orthorhombic AlAs$_3$In$_5$Sb$_3$ [Amm2] was studied in PBEsol, where its enthalpy of formation equals 0.00 eV per atom.

monoclinic AuPd$_2$Sn$_4$ [C2/m] was studied in vdW-DF-cx (remark: doubtful: it includes the strain energy of another functional's geometry), where its enthalpy of formation equals -0.27 eV per atom.

Within vdW-DF3-opt1, rhombohedral BrHSZr [R3m] (remark: doubtful: it includes the strain energy of another functional's geometry) is found to have an enthalpy of formation of -1.45 eV per atom.

Within PBEsol, monoclinic CaI$_4$Li$_2$ [C2/m] is found to have an enthalpy of formation of -1.55 eV per atom.

cubic AlMgPdPt [F$\bar{4}$3m] was studied in r2SCAN, where its enthalpy of formation equals -0.93 eV per atom.

Within r2SCAN, CoNi3Cu2 [P-3m1] is found to have an enthalpy of formation of 0.04 eV per atom.

monoclinic ordered Ge$_{0.8}$Si$_{0.2}$ [C2/m] was studied in r2SCAN, where its enthalpy of formation equals 0.01 eV per atom.

Within r2SCAN+rVV10, monoclinic Au$_6$In$_2$Sn [C2/m] (remark: doubtful: it includes the strain energy of another functional's geometry) is found to have an enthalpy of formation of -0.13 eV per atom.

Within rVV10, monoclinic MnTaTe$_2$ [P2$_1$/c] is found to have an enthalpy of formation of -0.17 eV per atom.

monoclinic Ge$_4$Ti$_3$Zr$_2$ [P2$_1$/c] was studied in r2SCAN+SOC (remark: doubtful: it includes the strain energy of another functional's geometry), where its enthalpy of formation equals -0.90 eV per atom.

Within HSE06, monoclinic Co$_4$FeNi$_8$ [C2/m] (remark: doubtful: it includes the strain energy of another functional's geometry) is found to have an enthalpy of formation of -0.11 eV per atom.

tetragonal Au$_4$PtSc$_5$ [P4/mmm] was studied in vdW-DF-cx (remark: doubtful: it includes the strain energy of another functional's geometry), where its enthalpy of formation equals -0.93 eV per atom.

Within vdW-DF3-opt2, orthorhombic InZr$_5$ [Cmmm] (remark: doubtful: it includes the strain energy of another functional's geometry) is found to have an enthalpy of formation of -0.16 eV per atom.

tetragonal PdSrTe [I4$_1$md] was studied in HSE06, where its enthalpy of formation equals -1.36 eV per atom.

Si3CO8 [C2] was studied in SevenNet-0 (machine-learned potential), where its enthalpy of formation equals -2.30 eV per atom.

Within HSE06, trigonal HfP$_2$Sb$_2$Zr$_3$ [P3m1] (remark: doubtful: it includes the strain energy of another functional's geometry) is found to have an enthalpy of formation of -1.27 eV per atom.

Within r2SCAN, SrPdGa2 [R-3m] is found to have an enthalpy of formation of -0.63 eV per atom.

Within PBEsol, hexagonal Al$_3$NiPd$_2$Zr$_3$ [P$\bar{6}$2m] is found to have an enthalpy of formation of -0.74 eV per atom.

YScAs [P4/nmm] was studied in PBEsol, where its enthalpy of formation equals -1.11 eV per atom.

triclinic CaO$_{12}$Pb$_4$Ru$_2$Sr [P$\bar{1}$] was studied in mBEEF (remark: doubtful: it includes the strain energy of another functional's geometry), where its enthalpy of formation equals -1.57 eV per atom.

Within OFR2, orthorhombic MgScZn$_3$ [Cmcm] (remark: doubtful: it includes the strain energy of another functional's geometry) is found to have an enthalpy of formation of -0.27 eV per atom.

Within HSE06, cubic AgBa$_3$Sr [Pm$\bar{3}$m] (remark: doubtful: it includes the strain energy of another functional's geometry) is found to have an enthalpy of formation of -0.07 eV per atom.

Sc2Ga3AlN6 [Cmmm] was studied in PET-OMat-S (machine-learned potential), where its enthalpy of formation equals -0.80 eV per atom.

Within PBEsol, rhombohedral Al$_3$Ga$_3$In$_2$N$_8$ [R3m] is found to have an enthalpy of formation of -0.44 eV per atom.